Formula	Symmetry	Method	Energy of formation [eV/atom]
Na2FeGaO4	R-3m	r²SCAN+U	-1.96
CsMn2AsS	Cmcm	r²SCAN+rVV10	-0.98
BaSrLu2O5	P4/mmm	hybrid DFT (HSE06)	-3.15
K3Cu3MnF12	C2/c	DFT (r2SCAN)	-2.48